tantalum manganese gallium carbide TaMnGaC (#186) by r²SCAN => size of the Mn NMR quadrupolar coupling C_Q 3.25 MHz, highest nuclear quadrupole resonance frequency of manganese 0.975 MHz, EFG tensor eigenvalue V_zz for Ga -11.3 ×10²¹ V/m², asymmetry parameter of the electric field gradient at Ga 0.00, size of the Ga NMR quadrupolar coupling C_Q 46.8 MHz, highest nuclear quadrupole resonance frequency of gallium 23.4 MHz
Sr2CrPd3As4 (P-4m2) by r²SCAN => size of the Cr NMR quadrupolar coupling C_Q 0.322 MHz, highest nuclear quadrupole resonance frequency of chromium 0.161 MHz
Sr2Pd3In2 intermetallic (#12) by r²SCAN => size of the In NMR quadrupolar coupling C_Q 67.9 MHz, highest nuclear quadrupole resonance frequency of indium 11.2 MHz
Sc4Pd2ZnAl intermetallic (#166) by r²SCAN => size of the Zn NMR quadrupolar coupling C_Q 2.86 MHz, highest nuclear quadrupole resonance frequency of zinc 0.859 MHz, EFG tensor eigenvalue V_zz for Al -0.38 ×10²¹ V/m², asymmetry parameter of the electric field gradient at Al 0.00, size of the Al NMR quadrupolar coupling C_Q 1.34 MHz, highest nuclear quadrupole resonance frequency of aluminum 0.403 MHz